Calculated properties

anti-CdCl2-type cesium oxide in R3̄m, rhombohedral
functional: r²SCAN+rVV10
calculated energy gap: 1.57 eV
experimental value: band gap 2.0 eV (approximate)

LiRhAl₂ in R3̄m, rhombohedral
functional: DFT-r2SCAN
calculated energy gap: 0.00 eV

Fe₆AlMoP₈Se₈ in P1, triclinic
functional: r²SCANh
calculated energy gap: 0.44 eV

K₂ZrO₃ (potassium zirconate) in Pnma, orthorhombic
functional: DFT-HSE06
calculated energy gap: 5.28 eV

Mg₄ZrN₄ in P1̄, triclinic
functional: DFT-HSE06
calculated energy gap: 2.41 eV

Mg₂W₃O₈ in P6₃mc, hexagonal
functional: DD-r²SCANH with spin-orbit coupling
calculated energy gap: 3.50 eV

GaZr₂NS₂ in P3̄m1, trigonal
functional: DFT-r2SCAN
calculated energy gap: 0.00 eV

Ag₂ZnSiSe₄ in Pc, monoclinic
functional: DFT-HSE06
calculated energy gap: 2.12 eV